Computed values

optB86b-vdW gives Hf4N (space group Cmmm) a calculated VBM–CBM gap of 0.00 eV.
evGW0@r2SCAN predicts that Y6S3Te5Se (space group Cm) has a calculated VBM–CBM gap of 2.28 eV.
DFT (LDA) gives SrPdP(11-20) surface (space group P-6m2) (10.2 Å thick) a calculated VBM–CBM gap of 0.00 eV.
DFT-PBEsol predicts that Au5Ag4Al(110) surface (space group P4/mmm) (4.2 Å thick) has a calculated VBM–CBM gap of 0.00 eV.
DFT-HSE06 gives GaAl2P3(110) surface (space group C222_1) (5.2 Å thick) a calculated VBM–CBM gap of 2.39 eV.
HSEsol predicts that Ti3MoN2(110) surface (space group C2/m) (11.3 Å thick) has a calculated VBM–CBM gap of 0.00 eV.
r2SCAN+D3(BJ)+SOC gives Ca3La4(101) surface (space group I4/mmm) (3.7 Å thick) a calculated VBM–CBM gap of 0.00 eV.
DFT-HSE06 predicts that Fe2PtPd(110) surface (space group P4/mmm) (9.5 Å thick) has a calculated VBM–CBM gap of 0.00 eV.